DFT results

Q: What does PBEsol on r²SCAN+rVV10 geometries give for a vacancy on the O sublattice at the 180° ferroelectric domain wall on (010) in polar orthorhombic (Pca2₁) HfO2 (with the tetragonal pattern kept and the polar layers in register, at -1% biaxial strain across the polar axis, charge +2, defect at (0.25, 0.75, 0.25) of the non-polar parent's cell, 3-fold O site, one defect per 53 Å² of wall) (remark: not checked against measurements; uncorrected for its images' field, which can attract the wall)?
A: The magnitude of ΔE between the domains on either side of the wall is 0.021 eV.

Q: What does LDA on r²SCAN+rVV10 geometries give for substitutional Al on the Hf site with a paired O vacancy at the 180° domain boundary on the (100) plane in polar Pca2₁ HfO2 (X2^- mode keeps its sign across the DW, polar layers unshifted, q = +1, pair at (0, 0, 0) and (0.25, -0.25, -0.25) in the nonpolar reference cell, O_3c site, 1 pair/51 Å² of DW) (remark: not checked against measurements; uncorrected for its images' field, which can attract the wall)?
A: The magnitude of ΔE between the domains on either side of the wall is 0.298 eV.

Q: What does r²SCAN+rVV10 give for La in place of Hf at the head-to-tail 90° domain wall on (011) in polar orthorhombic (Pca21) Hf0.5Zr0.5O2 (a twin that exchanges b and c, by the operation (a,c,b), cations ordered in planes that alternate along a, charge -1, defect at (0, 0, 0) of the non-polar parent's cell, one defect per 75 Å² of wall) (remark: not checked against measurements; the periodic cell distorts the wall's potential step; uncorrected for its images' field, which can attract the wall)?
A: The magnitude of ΔE between the domains on either side of the wall is 0.000 eV.

Q: What does PBEsol on r²SCAN+rVV10 geometries give for Si in place of Hf at the 180° domain wall on (010) in polar orthorhombic (Pca21) Hf0.5Zr0.5O2 (with the tetragonal pattern kept and the polar layers in register, cations ordered in planes that alternate along c, at +1% biaxial strain across the polar axis, charge 0, defect at (0, 0, 0) of the non-polar parent's cell, one defect per 53 Å² of wall) (remark: not checked against measurements; the defect partly reverses its neighbours)?
A: The magnitude of ΔE between the domains on either side of the wall is 0.001 eV.

Q: What does PBEsol on r²SCAN+rVV10 geometries give for substitutional Y on the Zr site with a paired O vacancy at the 180° domain boundary on the (010) plane in polar Pca2₁ ZrO2 (X2^- mode keeps its sign across the DW, polar layers unshifted, q = +1, pair at (0, 0, 0) and (0.25, -0.25, -0.25) in the nonpolar reference cell, O_3c site, 1 pair/54 Å² of DW) (remark: not checked against measurements; uncorrected for its images' field, which can attract the wall; the defect changes its form as the wall passes)?
A: The magnitude of ΔE between the domains on either side of the wall is 0.033 eV.

Q: What does PBEsol on r²SCAN+rVV10 geometries give for Si substituting for Hf at the 180° domain wall on (010) in ferroelectric orthorhombic (Pca2_1) HfO2 (tetragonal mode in phase across the wall, in-register polar layers, 0 charge state, defect position (0, 0, 0) in nonpolar parent cell units, one defect every 53 Å² of wall) (remark: not checked against measurements)?
A: The magnitude of ΔE between the domains on either side of the wall is 0.001 eV.

Task: estimate the HSE06 on r²SCAN+rVV10 geometries result for Al in place of Zr at the 180° domain wall on (010) in polar orthorhombic (Pca21) ZrO2 (with the tetragonal pattern kept and the polar layers in register, charge -1, defect at (0, 0, 0) of the non-polar parent's cell, one defect per 54 Å² of wall) (remark: not checked against measurements; uncorrected for its images' field, which can attract the wall).
Answer: magnitude of ΔE between the domains on either side of the wall 0.001 eV

Q: What does PBEsol on r²SCAN+rVV10 geometries give for a protonic defect bonded to O at the (010) 180° domain wall of ferroelectric orthorhombic HfO2 (space group Pca2₁) (opposite tetragonal distortion in the two domains, polar layers in registry, Pbca at the wall, q = +1, defect at (0.25, 0.25, 0.25) in the paraelectric parent cell, 4-fold O site, areal defect density 1/(53 Å²)) (remark: not checked against measurements; the proton changes its anion as the wall passes; uncorrected for its images' field, which can attract the wall)?
A: The magnitude of ΔE between the domains on either side of the wall is 0.001 eV.

Q: What does r²SCAN+rVV10 give for a vacancy on the O sublattice at the 180° ferroelectric domain wall on (100) in polar orthorhombic (Pca2₁) Hf0.5Zr0.5O2 (tetragonal pattern preserved, polar layers aligned, layered cation ordering along c, charge state 0, defect at (0.25, 0.75, 0.25) in the nonpolar parent cell, 3-fold coordinated O site, one defect per 51 Å² of wall area) (remark: not checked against measurements)?
A: The magnitude of ΔE between the domains on either side of the wall is 0.025 eV.

Q: What does r²SCAN on r²SCAN+rVV10 geometries give for substitutional La on the Hf site with a paired O vacancy at the 180° domain boundary on the (010) plane in polar Pca2₁ HfO2 (Pbca-type DW (tetragonal-mode reversal, no polar-layer shift), charge state +1, complex at (0, 0, 0) and (0.25, -0.25, -0.25) of the nonpolar parent, 3-coordinate O site, 53 Å² of DW per complex) (remark: not checked against measurements; the defect's form is only metastable; uncorrected for its images' field, which can attract the wall; the defect changes its form as the wall passes)?
A: The magnitude of ΔE between the domains on either side of the wall is 0.321 eV.

Q: What does r²SCAN on r²SCAN+rVV10 geometries give for Al substituting for Hf at the 180° domain wall on (100) in ferroelectric orthorhombic (Pca2_1) Hf0.5Zr0.5O2 (with the tetragonal pattern reversed and the polar layers in register, cations ordered in planes that alternate along c, charge -1, defect at (0, 0, 0) of the non-polar parent's cell, one defect per 51 Å² of wall) (remark: not checked against measurements; uncorrected for its images' field, which can attract the wall)?
A: The magnitude of ΔE between the domains on either side of the wall is 0.001 eV.

Task: estimate the PBEsol on r²SCAN+rVV10 geometries result for substitutional Y on the Hf site with a paired O vacancy at the 180° domain boundary on the (010) plane in polar Pca2₁ Hf0.5Zr0.5O2 (with the tetragonal pattern reversed and the polar layers in register, which is locally Pbca, cations ordered in planes that alternate along c, charge +1, defect at (0, 0, 0) and (0.25, -0.25, -0.25) of the non-polar parent's cell, 3-fold O site, one defect per 53 Å² of wall) (remark: not checked against measurements; the defect partly reverses its neighbours; the defect changes its form as the wall passes; the defect's form is only metastable; uncorrected for its images' field, which can attract the wall).
Answer: magnitude of ΔE between the domains on either side of the wall 0.103 eV